Calculations on As(C)–Be(C) in C [Fd-3m, no. 227] (charge-state-specific ground-state geometry) with HSE06 yield a relaxation volume in charge state -1 with the Fermi level at the valence band maximum of 13.8 Å^3, an Ω_rel for q = -1 with EF at the conduction-band minimum of 12.9 Å^3, a strain derivative of the defect formation energy, dE_f/dε, for biaxial tension in the (001) plane, q = -1, EF at the VBM of -711 meV/%, a minimum ∂E_form/∂ε over orientations, uniaxial tension along [110] with lateral relaxation, charge state -1, Fermi level at Ev of -372 meV/% and a formation energy change per unit tensile strain under [110] uniaxial stress, highest value over orientations, q = -1, EF at the valence band maximum of -332 meV/%. With PBEsol, we obtain for Ga(Al)–V(Al) in zinc blende AlAs (in the lowest-energy configuration along its migration path) (remark: a rival form or path lies close; not checked against measurements) a relaxation volume in charge state -3 with the Fermi level at the valence band maximum of -14.8 Å^3 and an Ω_rel for q = -3 with EF at the conduction-band minimum of -3.6 Å^3. Calculations on N(O)–Sc(Hf) in baddeleyite-type HfO2 (charge-state-specific ground-state geometry) with r²SCAN (remark: the spin is unsure; not checked against measurements) yield a relaxation volume in charge state +2 with the Fermi level at the valence band maximum of 1.5 Å^3, an Ω_rel for q = +2 with EF at the conduction-band minimum of 3.2 Å^3, a strain derivative of the defect formation energy, dE_f/dε, for biaxial tension in the (001) plane, q = +2, EF at the VBM of -31 meV/% and a ∂E_form/∂ε for [100] uniaxial loading with free lateral relaxation, tensile strain positive, charge +2, Fermi energy at the VBM of -23 meV/%. With r²SCAN, we obtain for the point defect Nb(Ge) in diamond-cubic Ge [Fd-3m, no. 227] (charge-state-specific ground-state geometry) a relaxation volume in charge state -1 with the Fermi level at the valence band maximum of 10.4 Å^3, an Ω_rel for q = -1 with EF at the conduction-band minimum of 3.0 Å^3, a strain derivative of the defect formation energy, dE_f/dε, for biaxial tension in the (001) plane, q = -1, EF at the VBM of -61 meV/% and a ∂E_form/∂ε for [110] uniaxial loading with free lateral relaxation, tensile strain positive, charge -1, Fermi energy at the VBM of -30 meV/%. Calculations on Cd(In)–P(In) in zinc blende InP (charge-state-specific ground-state geometry) with DD-r2SCAN yield a relaxation volume in charge state +1 with the Fermi level at the valence band maximum of -15.6 Å^3, an Ω_rel for q = +1 with EF at the conduction-band minimum of -1.6 Å^3, a biaxial strain coefficient of the defect formation energy ((001) plane, tensile positive), lowest value over all orientations, charge state +1, Fermi energy at the valence-band edge of 53 meV/%, a largest (most positive) strain derivative of the formation energy among defect orientations, (001) biaxial tension, charge state +1, Fermi level at the valence band maximum of 68 meV/%, a minimum ∂E_form/∂ε over orientations, uniaxial tension along [110] with lateral relaxation, charge state +1, Fermi level at Ev of 24 meV/% and a formation energy change per unit tensile strain under [110] uniaxial stress, highest value over orientations, q = +1, EF at the valence band maximum of 34 meV/%. Calculations on C(N)–Ca(Al) in w-AlN (charge-state-specific ground-state geometry) with r²SCAN (remark: not checked against measurements) yield a relaxation volume in charge state -1 with the Fermi level at the valence band maximum of 15.7 Å^3, an Ω_rel for q = -1 with EF at the conduction-band minimum of 9.0 Å^3, a strain derivative of the defect formation energy, dE_f/dε, for biaxial tension in the (001) plane, q = -1, EF at the VBM of -514 meV/% and a ∂E_form/∂ε for [100] uniaxial loading with free lateral relaxation, tensile strain positive, charge -1, Fermi energy at the VBM of -183 meV/%. Calculations on the point defect Ir(Ga) in zinc blende GaP [F-43m, no. 216] (charge-state-specific ground-state geometry) with HSE06 (remark: not checked against measurements) yield a relaxation volume in charge state +1 with the Fermi level at the valence band maximum of -2.9 Å^3, an Ω_rel for q = +1 with EF at the conduction-band minimum of -6.1 Å^3, a biaxial strain coefficient of the defect formation energy ((001) plane, tensile positive), lowest value over all orientations, charge state +1, Fermi energy at the valence-band edge of -19 meV/%, a largest (most positive) strain derivative of the formation energy among defect orientations, (001) biaxial tension, charge state +1, Fermi level at the valence band maximum of 37 meV/%, a minimum ∂E_form/∂ε over orientations, uniaxial tension along [110] with lateral relaxation, charge state +1, Fermi level at Ev of -42 meV/% and a formation energy change per unit tensile strain under [110] uniaxial stress, highest value over orientations, q = +1, EF at the valence band maximum of 23 meV/%. Calculations on B(Si)–N(O) in alpha-quartz SiO2 (charge-state-specific ground-state geometry) with r²SCAN (remark: not checked against measurements) yield a relaxation volume in charge state +1 with the Fermi level at the valence band maximum of -20.0 Å^3 and an Ω_rel for q = +1 with EF at the conduction-band minimum of -5.1 Å^3.